Simulation summary

Ruddlesden-Popper Sr2TiO4 with 2 La for Sr and 2 Na for Sr in 4 formula units, lowest arrangement found, stress-free, space group Cmm2, the ideal Ruddlesden-Popper cell's axes a ≤ b
functional: PBEsol
remark: not checked against measurements
a-axis length: 3.841 Å
length of lattice vector b: 3.843 Å
cell length c: 12.491 Å
volume per formula unit: 92.20 Å3
average cation–anion–cation bond angle between linked octahedra: 168.3 deg

antifluorite Rh2P
functional: RPBE
cell length a: 5.5757 Å
experimental value: a = 5.516 Å

polar orthorhombic (Pca21) HfO2 with Ca on 3.12% of the cation sites and compensating vacancies on 1.56% of the O sites, (001) film, ε_xx = ε_yy = 0%, single SQS cell (Hf31CaO63)
functional: LDA
remark: not checked against measurements
cell length a: 5.185 Å
unit-cell dimension along the b axis: 4.981 Å
c-axis length: 5.017 Å

the 180° domain wall on (010) in polar orthorhombic (Pca21) Hf0.875Ce0.125O2, with the tetragonal pattern kept and the polar layers in register, one random arrangement of 216 sites
functional: r²SCAN+rVV10
a (single domain): 5.270 Å
lattice constant b (of a single domain): 5.076 Å
unit-cell parameter c in the single-domain state: 5.103 Å

Mg-substituted ZnO in the layered hexagonal phase, kept flat, with Mg at 66.7% cation-site occupancy, in-plane cell vectors of the wurtzite phase's (0001) plane scaled by +1% biaxial strain, one special quasi-random Mg32Zn16O48 cell
functional: r²SCAN
remark: not checked against measurements
cell length a: 3.296 Å
c-axis length: 4.463 Å

wurtzite AlN with 4.17% Li and 4.17% Ta on the cation sublattice, stress-free, Al44Li2Ta2N48 SQS supercell, one configuration
functional: r²SCAN+rVV10
remark: not checked against measurements
cell length a: 3.128 Å
c-axis length: 4.975 Å

TiO2:Sc,Sb (rutile, 4 Sc_Ti + 4 Sb_Ti in 8 f.u.), lowest arrangement found, stress-free, space group Cmmm, the ideal rutile cell's axes a ≤ b
functional: r²SCAN+rVV10
remark: not checked against measurements
a-axis length: 4.753 Å
length of lattice vector b: 4.753 Å
cell length c: 3.135 Å
volume per formula unit: 35.39 Å3
maximum lattice angle deviation from 90°: 2.3 deg

α-MoSi2 (space group No. 139)
functional: RPBE
cell length a: 3.2311 Å
unit cell dimension c: 7.9049 Å
experimental value: a = 3.206, c = 7.848 Å (tetragonal)

polar orthorhombic (Pca21) HfO2 with Gd on 6.25% of the cation sites and compensating vacancies on 1.56% of the O sites, (111) film, ε_xx = ε_yy = +3%, single SQS cell (Hf30Gd2O63)
functional: PBEsol
remark: not checked against measurements
cell length a: 5.310 Å
unit-cell dimension along the b axis: 5.107 Å
c-axis length: 5.117 Å

ZrO2 (polar orthorhombic, No. 29) doped with Y and Ta on 6.25% and 6.25% of the cation sites respectively, (001) film, ε_xx = ε_yy = -2%, single SQS cell (Zr28Y2Ta2O64)
functional: r²SCAN+rVV10
remark: not checked against measurements
cell length a: 5.168 Å
unit-cell dimension along the b axis: 4.967 Å
c-axis length: 5.161 Å

wurtzite AlN with 8.33% Sr and 8.33% Zr on the cation sublattice, stress-free, Al40Sr4Zr4N48 SQS supercell, one configuration
functional: r²SCAN+rVV10
remark: not checked against measurements
cell length a: 3.219 Å
c-axis length: 5.093 Å

layered hexagonal (held flat) Al0.67Sc0.33N with Lu on 8.33% of the cation sites, stress-free, one quasi-random Al28Sc16Lu4N48 cell
functional: PBEsol
remark: not checked against measurements
cell length a: 3.481 Å
c-axis length: 4.337 Å

perovskite-type SrHfO3, epitaxial (001) film, -3% in-plane biaxial strain, I4/mcm symmetry, axes a_pc ≤ b_pc
functional: r²SCAN+rVV10
remark: not checked against measurements
a-axis length: 3.953 Å
length of lattice vector b: 3.953 Å
cell length c: 4.192 Å
volume per formula unit: 65.50 Å3
average cation–anion–cation bond angle between linked octahedra: 160.9 deg

ferroelectric orthorhombic phase of ZrO2 with 6.25% Ge on cation sites, the dopants filling neighbouring cation layers perpendicular to [010] one after another, fully relaxed Zr30Ge2O64 supercell
functional: r²SCAN+rVV10
remark: not checked against measurements
cell length a: 5.285 Å
unit-cell dimension along the b axis: 5.052 Å
c-axis length: 5.075 Å

wurtzite GaN with Dy on 16.7% of the cation sites, stress-free, one quasi-random Ga40Dy8N48 cell
functional: HSE06
remark: not checked against measurements
cell length a: 3.294 Å
c-axis length: 5.259 Å

antifluorite Ir2P
functional: r²SCAN
remark: the lattice has imaginary phonons at 295 K in one or more functionals
cell length a: 5.5482 Å
experimental value: a = 5.543 Å (C1, powder, X-ray diffraction)

polar orthorhombic (Pca21) ZrO2 with Y on 6.25% of the cation sites and compensating vacancies on 1.56% of the O sites, (111) film, ε_xx = ε_yy = +1%, single SQS cell (Zr30Y2O63)
functional: r²SCAN
remark: not checked against measurements
cell length a: 5.314 Å
unit-cell dimension along the b axis: 5.109 Å
c-axis length: 5.145 Å

the 180° domain wall on (10-10) in wurtzite Al0.954B0.046N, the zigzag inversion boundary IDB*, one random arrangement of 216 sites
functional: r²SCAN+rVV10
a (single domain): 3.080 Å
unit-cell parameter c in the single-domain state: 4.937 Å

B-alloyed layered hexagonal AlN (buckling fixed at zero) with an overall B cation fraction of 8.33% and layer-by-layer dopant filling of contiguous basal planes, fully relaxed Al44B4N48 supercell
functional: PBEsol
remark: not checked against measurements
cell length a: 3.245 Å
c-axis length: 4.217 Å

HfO2 (polar orthorhombic, No. 29) doped with La and Nb on 6.25% and 6.25% of the cation sites respectively, (001) film, ε_xx = ε_yy = +2%, single SQS cell (Hf28La2Nb2O64)
functional: r²SCAN+rVV10
remark: not checked against measurements
cell length a: 5.362 Å
unit-cell dimension along the b axis: 5.160 Å
c-axis length: 5.024 Å

B-doped wurtzite Al0.67Sc0.33N with B on 2.08% of cation sites, stress-free, Al31Sc16BN48 SQS supercell, one configuration
functional: r²SCAN
remark: not checked against measurements
cell length a: 3.265 Å
c-axis length: 4.977 Å

YPd2Ga (space group Pnma), axes c < b < a
functional: r²SCAN
cell length a: 7.359 Å
length of lattice vector b: 7.098 Å
unit cell dimension c: 5.576 Å

zinc blende Zn0.67Mg0.33O with Ti on 2.08% of the cation sites and compensating vacancies on 2.08% of the cation sites, stress-free, one quasi-random Zn30Mg16TiO48 cell
functional: PBEsol
remark: not checked against measurements
cell length a: 4.559 Å

perovskite PbTiO3, (001) film at -3% biaxial strain, space group P4mm, pseudocubic axes a ≤ b
functional: r²SCAN+rVV10
remark: not checked against measurements; functionals give different forms of the perovskite cell
a-axis length: 3.866 Å
length of lattice vector b: 3.866 Å
cell length c: 4.244 Å
volume per formula unit: 63.45 Å3
average cation–anion–cation bond angle between linked octahedra: 165.5 deg